gaseous BF(NH2)2, name: diaminofluoroborane
functional: binary-encounter-Bethe (BEB) theory on Hartree-Fock orbitals with an ωB97M-V threshold
remark: not checked against measurements
maximum total electron ionization cross section σ_max: 7.35 Å²
position of the maximum in the electron ionisation cross-section: 90 eV

ScRhGe (P-62m), r2SCAN structure
functional: r2SCAN + Boltzmann transport with a constant mean free path
remark: not checked against measurements
three-axis-averaged transverse orbital Δρ/ρ(0) at Bℓ = 100 T nm (ℓ the mean free path): 2.1 %
three-axis-averaged transverse orbital Δρ/ρ(0) at Bℓ = 1000 T nm (ℓ the mean free path): 69 %
orbital magnetoresistance with field parallel to current (average of three axes, B times mean free path = 100 T nm): 1.2 %
orbital magnetoresistance with field parallel to current (average of three axes, B times mean free path = 1000 T nm): 30 %

bare Cu(111) versus methylated amorphous SiO2 (a model of SiOCH), with 2.8 Si-CH3 and 1.4 OH per nm², initial uptake of RuO4 after the inhibitor benzotriazole (100 Pa; a layer with a one-molecule gap in each cell wherever it stays), precursor at 10 Pa
functional: transition-state theory on rev-vdW-DF2//r2SCAN+rVV10 (no better than guessing on published processes)
remark: this method missed its lab check on sticking probabilities; first steps on ideal surfaces, not a film's selectivity; one patch of a glass that a learned potential made; the slab may have a lower form; this approach missed its lab check on selectivity; uptake on Cu(111) is rough; uptake on SiOCH may be too low
log10 of the uptake rate ratio of Cu(111) to SiOCH at 150 °C: 11.4
log10 of the uptake rate ratio of Cu(111) to SiOCH at 250 °C: 9.4
log10 of the uptake rate ratio of Cu(111) to SiOCH at 350 °C: 8.0

non-crystalline In–Ga–Zn oxide with [In]:[Ga]:[Zn] = 2:1:2, In atom (bonded to 5 O; 2.67 Å from the defect) at interstitial H (charge -1; as H on metal; nearest metals Zn at 1.5 Å, Zn at 1.9 Å, Zn at 2.3 Å, In at 2.7 Å and Zn at 3.3 Å)
functional: LAK on r2SCAN geometries
remark: such values missed their lab check, which had only other elements; a learned potential made the glass; usually not the lowest form at this charge; includes a lasting rearrangement of the glass
¹¹⁵In quadrupolar coupling constant C_Q: -306 MHz